When VHf$_{2}$TaSi$_{4}$ [Pmmm] (at 6 GPa) is calculated with PBEsol, the density of states within about 0.2 eV of the Fermi energy is 0.487 states/eV per atom. When Zr$_{2}$TiNbSi$_{4}$ [Pm] is calculated with PBEsol, the density of states within about 0.2 eV of the Fermi energy is 0.436 states/eV per atom. We ran PBEsol on Co$_{2}$Cu$_{4}$AgAl [Pmm2] and found that its density of states within about 0.2 eV of the Fermi energy is 0.783 states/eV per atom, its spin polarization ratio near the Fermi energy is -50.48 % and its highest spin moment of any atom is 1.375 μB. When Cu3AgIn5 [I-4m2] is calculated with LDA, the density of states within about 0.2 eV of the Fermi energy is 0.287 states/eV per atom. We ran WC on CaLaPd2As2 [P-3m1] and found that its density of states within about 0.2 eV of the Fermi energy is 0.320 states/eV per atom. When Sr$_{2}$Ru$_{4}$CuSb$_{3}$ [P-4m2] is calculated with HSE06, the density of states within about 0.2 eV of the Fermi energy is 0.350 states/eV per atom. When WCrIr$_{6}$ [P4/mmm] is calculated with r2SCAN, the density of states within about 0.2 eV of the Fermi energy is 0.601 states/eV per atom, the spin polarization ratio near the Fermi energy is 46.22 % and the highest spin moment of any atom is 2.771 μB. We ran MVS on Rh$_{2}$CoPb [I4/mmm] and found that its density of states within about 0.2 eV of the Fermi energy is 1.064 states/eV per atom, its average v$_{F}$ is 2.555 10⁵ m/s, its spin polarization ratio near the Fermi energy is -69.80 % and its highest spin moment of any atom is 2.102 μB.